First-principles data

CaHfO3 (P4/mbm) | r2SCAN | average Bader charge of Ca: 1.63 e | average Bader charge of Hf: 2.69 e | average Bader charge of O: -1.44 e
CaMoO6Sb (C2/c, monoclinic) | r²SCAN+U | average Bader charge of Ca: 1.68 e | average Bader charge of Mo: 2.68 e | average Bader charge of Sb: 3.04 e | average Bader charge of O: -1.23 e
Sc2NiPd (P4/mmm) | r2SCAN | average Bader charge of Sc: 1.54 e | average Bader charge of Ni: -1.40 e | average Bader charge of Pd: -1.69 e
Mg4Pd5Au intermetallic (P4/mmm, tetragonal) | r2SCAN | average Bader charge of Mg: 1.59 e | average Bader charge of Pd: -1.21 e | average Bader charge of Au: -0.31 e
La2Rh3Ga intermetallic (R-3m, rhombohedral) | r2SCAN | average Bader charge of La: 1.30 e | average Bader charge of Rh: -0.90 e | average Bader charge of Ga: 0.10 e
Ba2GaSnN (P21/m) | r²SCAN+rVV10 | average Bader charge of Ba: 1.32 e | average Bader charge of Ga: 0.18 e | average Bader charge of Sn: -1.12 e | average Bader charge of N: -1.70 e
Fe5Rh intermetallic (P4/mmm, tetragonal) | r2SCAN | average Bader charge of Fe: 0.14 e | average Bader charge of Rh: -0.70 e
K3Ac2BiS6 (C2/m) | r²SCAN+rVV10 | average Bader charge of K: 0.81 e | average Bader charge of Bi: 1.37 e | average Bader charge of Ac: 2.06 e | average Bader charge of S: -1.32 e
ScCoH3 (Cmcm) | r2SCAN | average Bader charge of Sc: 1.74 e | average Bader charge of Co: -0.19 e | average Bader charge of H: -0.52 e
Mg3Bi intermetallic (P6_3/mmc, hexagonal) | r2SCAN | average Bader charge of Mg: 0.86 e | average Bader charge of Bi: -2.57 e
K2GePoO6 (R3) | r2SCAN | average Bader charge of K: 0.86 e | average Bader charge of Ge: 2.49 e | average Bader charge of Po: 2.94 e | average Bader charge of O: -1.19 e
LaNi3Rh2 intermetallic (Cmmm, orthorhombic) | r2SCAN | average Bader charge of La: 1.55 e | average Bader charge of Ni: -0.14 e | average Bader charge of Rh: -0.56 e
cesium rhodium fluoride (CsRhF5) (Imma, orthorhombic) | r2SCAN | average Bader charge of Cs: 0.96 e | average Bader charge of Rh: 2.04 e | average Bader charge of F: -0.60 e
lithium palladium plutonium oxide (Li4PdPuO6) (C2, monoclinic) | r²SCAN+U | average Bader charge of Li: 0.90 e | average Bader charge of Pd: 1.34 e | average Bader charge of Pu: 2.33 e | average Bader charge of O: -1.21 e
ZrTi2Rh intermetallic (Immm, orthorhombic) | r2SCAN | average Bader charge of Zr: 0.92 e | average Bader charge of Ti: 0.62 e | average Bader charge of Rh: -2.16 e
YIn7 intermetallic (Fm-3m, cubic) | r2SCAN | average Bader charge of Y: 1.48 e | average Bader charge of In: -0.21 e